Task: estimate the DFT-r2SCAN result for YbCuP (space group P6<sub>3</sub>/mmc, no. 194).
Answer: V/N 17.6 Å3/atom

Q: What does r²SCAN+rVV10 give for Cs<sub>2</sub>ThO<sub>3</sub> (space group C2/m, no. 12)?
A: The V/N is 22.5 Å3/atom.

Task: estimate the r²SCAN+rVV10 result for Al(SeO<sub>3</sub>)Br·6H<sub>2</sub>O (space group R3, no. 146).
Answer: V/N 9.3 Å3/atom

Q: What does r²SCAN+rVV10 give for V<sub>4</sub>O<sub>3</sub>(PO<sub>4</sub>)<sub>2</sub> (space group P-1, no. 2)?
A: The V/N is 10.4 Å3/atom.